Simulation summary

compound  case  theory  remark  result
gaseous GaF2I  name: difluoroiodogallium  B2GP-PLYP-D3(BJ)//ωB97X-D3(BJ)  not checked against measurements; probably a little low, as the bonds to iodine come out too short  vertical electron affinity 0.63 eV; first VDE of the corresponding monoanion 3.04 eV
gaseous SbI3  name: antimony triiodide  r2SCAN-D4//ωB97X-D3(BJ)  not checked against measurements; probably a little low, as the bonds to iodine come out too short  vertical electron affinity 1.10 eV; first VDE of the corresponding monoanion 3.36 eV
gaseous FeO2  name: iron dioxide  CCSD(T)//ωB97X-D3(BJ)  not checked against measurements; a ground state's spin is unsure  vertical electron affinity 2.20 eV; EA_adiab 2.48 eV; first VDE of the corresponding monoanion 3.30 eV
gaseous IrO2H  name: hydridodioxoiridium  ωB97M-V//ωB97X-D3(BJ)  not checked against measurements; unsure, as CCSD(T) disagrees  vertical electron affinity 1.62 eV; first VDE of the corresponding monoanion 2.42 eV
gaseous Si(SiCl3)Cl  name: chloro(trichlorosilyl)silicon  B2GP-PLYP-D3(BJ)//ωB97X-D3(BJ)  not checked against measurements  vertical electron affinity 1.90 eV; EA_adiab 2.30 eV; first VDE of the corresponding monoanion 2.59 eV
gaseous CClI  name: chloroiodomethylene  PBE0-D3(BJ)//ωB97X-D3(BJ)  not checked against measurements  vertical electron affinity 1.72 eV; EA_adiab 2.05 eV; first VDE of the corresponding monoanion 2.32 eV
gaseous CoH(CO)3  name: tricarbonylhydridocobalt  CCSD(T)//ωB97X-D3(BJ)  not checked against measurements  vertical electron affinity 1.00 eV
gaseous GaClI2  name: chlorodiiodogallium  CCSD(T)//ωB97X-D3(BJ)  not checked against measurements; probably a little low, as the bonds to iodine come out too short  vertical electron affinity 0.73 eV; first VDE of the corresponding monoanion 3.00 eV
gaseous WI  name: tungsten monoiodide  r2SCAN-D4//ωB97X-D3(BJ)  not checked against measurements; includes a large, rough spin-orbit shift; probably a little low, as the bonds to iodine come out too short  vertical electron affinity 1.32 eV
gaseous MoH  name: molybdenum monohydride  B2GP-PLYP-D3(BJ)//ωB97X-D3(BJ)  not checked against measurements; spin-contaminated  vertical electron affinity 0.40 eV
gaseous MoO  name: molybdenum monoxide  B2GP-PLYP-D3(BJ)//ωB97X-D3(BJ)  not checked against measurements  vertical electron affinity 1.03 eV
gaseous FeI  name: iron monoiodide  B2GP-PLYP-D3(BJ)//ωB97X-D3(BJ)  not checked against measurements; a ground state's spin is unsure; probably a little low, as the bonds to iodine come out too short  vertical electron affinity 1.51 eV
gaseous VO2F  name: fluorodioxovanadium  r2SCAN-D4//ωB97X-D3(BJ)  not checked against measurements  vertical electron affinity 2.34 eV; EA_adiab 2.68 eV
gaseous GeCl2I  name: dichloroiodogermyl radical  ωB97M-V//ωB97X-D3(BJ)  not checked against measurements; probably a little low, as the bonds to iodine come out too short  vertical electron affinity 2.95 eV; first VDE of the corresponding monoanion 4.27 eV
gaseous CoI(CO)2  name: dicarbonyliodocobalt  ωB97M-V//ωB97X-D3(BJ)  not checked against measurements; spin-contaminated; probably a little low, as the bonds to iodine come out too short  vertical electron affinity 1.30 eV; first VDE of the corresponding monoanion 2.00 eV
gaseous (CF3CO)2O  name: trifluoroacetic anhydride  ωB97M-V//ωB97X-D3(BJ)  not checked against measurements  vertical electron affinity 0.45 eV; first VDE of the corresponding monoanion 2.71 eV